Calculated properties

Calculations on SrAgIn in #44 with HSE06 hybrid DFT yield an E_f of -0.41 eV/atom.
Calculations on SrBeAsH in #156 with RPA@r2SCAN yield an E_f of -0.86 eV/atom.
With r2SCAN meta-GGA, we obtain for KNaCs2Se2 in #99 an E_f of -1.06 eV/atom.
With HSE06 hybrid DFT, we obtain for Rb2TiCl4Br2 in #139 an E_f of -1.88 eV/atom.